Simulation summary

ZrNiCuSi2 [I-4m2, No. 119] | AM05 | average DOS within approximately ±0.2 eV of the Fermi level: 0.275 states/eV per atom
Cd2WVN4 [P-6m2, No. 187] | AM05 | mean atomic volume: 10.9 Å³/atom
Mg2IrZnO6 [R3, No. 146], +4.5% shear deformation between [11-20] and [0001] | optB88-vdW | average DOS within approximately ±0.2 eV of the Fermi level: 0.707 states/eV per atom
V3Mo4 [R-3] | PET-OMAD-S (machine-learned potential) | second-order elastic constant C44: 82.51 GPa | Poisson's ratio νH in the Hill approximation: 0.372 | longitudinal wave speed cL in a polycrystal: 5.843 km s⁻¹ | transverse wave speed cT in a polycrystalline solid: 2.641 km s⁻¹ | θD from elastic constants: 366.1 K
BaCdTiSe4 [P21/m, No. 11], (100) in-plane biaxial strain of +2%, no out-of-plane cell relaxation | MACE-MPA-0 (machine-learned potential) (remark: doubtful: it relaxed to a cell whose proportions differ from the given one's by over 8%) | energy relative to the unstrained structure: 1.651 meV/atom | direction-averaged in-plane stress σip (positive for tension): 0.372 GPa
MoNi3 [Pmmn], +1.2% biaxial strain in the (010) plane | r2SCAN | average DOS within approximately ±0.2 eV of the Fermi level: 0.703 states/eV per atom | energy relative to the unstrained structure: 4.701 meV/atom | direction-averaged in-plane stress σip (positive for tension): 5.434 GPa
InGa6P3Sb4 [R3m] | PET-OMat-S (machine-learned potential) | formation energy per atom: -0.15 eV atom⁻¹
SrTa2As2O11 [Cm] | r2SCAN | formation energy per atom: -2.45 eV atom⁻¹